Rh3Al (P-6m2, No. 187) / DFT (PBEsol) / ρ: 10.26 g/cc / average nearest-neighbor distance ⟨d_NN⟩: 2.575 Å / unit cell dimension a: 2.743 Å / unit-cell parameter c: 8.341 Å / ⟨d⟩ from the Rh site to its 12 NNs: 2.695 Å; vs observed: Rh3Al (phase not stated): density = 10.089 g/cm³ (X-ray)
strontium tungsten oxide (I41/a, No. 88), at 6 GPa / DFT (PBE) / harmonic average of the effective mass of holes over crystal directions: 2.388 mₑ
4H-germanium, -2% biaxial strain in the (0001) plane / PET-OMAD-S (machine-learned potential) (remark: without LO-TO splitting) / ω_max(Γ): 294 cm-1; vs observed: unstrained Ge (diamond, Fd-3m): highest zone-centre phonon = 300.7 cm⁻¹ (single crystal, 298 K, Raman scattering)
MoCSi (I4mm, No. 107) / PET-MAD-S 1.6 (machine-learned potential) (remark: doubtful: the cell is unstable against strain in DFT) / B_0: 216 GPa
NiAs-type CrTe (P63/mmc), +2.25% shear strain between [11-20] and [0001] / DFT (PBEsol) / magnetic moment: 1.91 μ_B/atom; vs observed: unstrained CrTe (P63/mmc): saturation moment per atom = 1.2 μB
TiF2Br2 (Cmmm, No. 65), -2% biaxial strain in the (010) plane / PBE+D3(BJ) / unit cell dimension a: 3.832 Å / unit cell dimension b: 16.09 Å / unit-cell parameter c: 3.827 Å / ρ: 3.458 g/cc / average nearest-neighbor distance ⟨d_NN⟩: 2.114 Å / minimum distance from Br to its nearest neighbors: 2.412 Å
Th2CeO6 (Immm) / r2SCAN meta-GGA / calculated minimum direct band gap: 2.168 eV
TaVN2 (P3m1, No. 156), -3% biaxial strain in the (0001) plane / DFT (PBE) / (0001) out-of-plane strain: 2.293 %